When tetragonal CaCoFeP2 (I-4m2) (cell parameters taken from BaFeCoP2) is calculated with r²SCAN, the density of states within about 0.2 eV of the Fermi level is 0.409 states/eV per atom.

When trigonal HfMoS3Te (P3m1) (under an applied pressure of 1 GPa) is calculated with mBEEF, the density of states within about 0.2 eV of the Fermi level is 0.573 states/eV per atom.

When monoclinic Cu3InY2 (Cm) is calculated with optPBE-vdW, the density of states within about 0.2 eV of the Fermi level is 0.621 states/eV per atom.

We ran LDA on NiSn (P63/mmc) and found that its density of states within about 0.2 eV of the Fermi level is 0.529 states/eV per atom and its mean Fermi velocity is 6.969 10⁵ m/s.

We ran vdW-DF-C09 on cubic MgNi4Sc (F-43m) and found that its density of states within about 0.2 eV of the Fermi level is 0.820 states/eV per atom.

When trigonal CGe6Sn (P3m1) (under uniaxial strain of +2.25% in the [0001] direction, other dimensions fixed) is calculated with LDA, the density of states within about 0.2 eV of the Fermi level is 0.253 states/eV per atom, the energy relative to the unstrained cell is 5.715 meV/atom and the uniaxial stress, positive in tension is 3.746 GPa.

When orthorhombic Au5Co (Cmmm) is calculated with LDA (remark: not the ground state), the density of states within about 0.2 eV of the Fermi level is 1.197 states/eV per atom, the spin polarisation near the Fermi level is -74.15 % and the largest spin moment on one atom is 1.682 μB.

We ran LDA on orthorhombic AsB5N4 (Imm2) and found that its density of states within about 0.2 eV of the Fermi level is 0.023 states/eV per atom.

We ran r²SCAN on tetragonal Ge2TaTi2V (P-4m2) (cell parameters taken from Ti2ZrVGe2) and found that its density of states within about 0.2 eV of the Fermi level is 0.585 states/eV per atom.

We ran SCAN+rVV10 on SrNi2Si (R-3m) and found that its density of states within about 0.2 eV of the Fermi level is 0.571 states/eV per atom and its mean Fermi velocity is 5.153 10⁵ m/s.

We ran PBEsol on cubic BInTa3 (Pm-3m) and found that its density of states within about 0.2 eV of the Fermi level is 1.038 states/eV per atom, its Drude plasma energy (mean over directions) is 3.617 eV and its resistivity times mean free path, ρλ (mean over directions) is 10.38 10⁻¹⁶ Ω m².

When trigonal As2In3N (P3m1) (-1% (10-10) biaxial strain) is calculated with SCAN, the density of states within about 0.2 eV of the Fermi level is 0.104 states/eV per atom.